First-principles data

| compound | symmetry | case | functional | result |
|---|---|---|---|---|
| AuPdTi | I4mm | - | PET-OMAD-S (machine-learned potential) | lowest optical-branch frequency at the BZ center (negative for an imaginary mode) 136.7 cm⁻¹ |
| HfGeO4 | I41/a | Mn substituting for Ge, 1 in 4 | HSE06 | cell parameter a 4.859 angstrom; unit-cell parameter c 10.45 angstrom; average bond length at the dopant site (4 nearest neighbors) 1.812 angstrom; change in cell volume per atom -0.352 % |